compound  system  theory  remark  isotropic ¹⁴N hyperfine coupling a [MHz]  axial ¹⁴N hyperfine coupling b (A∥ = a + 2b) [MHz]
GaN (gallium mononitride)  complex of zinc substituting for gallium and a gallium vacancy, charge -1, spin 3/2, about C1 symmetry, nucleus: N with 3 Ga at 1.93 Å, 3.54 Å from the atom with the most spin  r²SCAN on HSE06 geometries  in a test radical the isotropic part was over 25% off the all-electron value  18.8  11.5
AlN (aluminium nitride)  complex of zinc substituting for aluminum and zinc substituting for aluminum, charge 0, spin 1, about Cs symmetry, nucleus: N with 2 Al at 1.86 to 1.87 Å and 2 Zn at 1.98 to 2.20 Å, with the most spin  r²SCAN on HSE06 geometries  sensitive to the k-mesh; in a test radical the isotropic part was over 25% off the all-electron value  18.8  14.4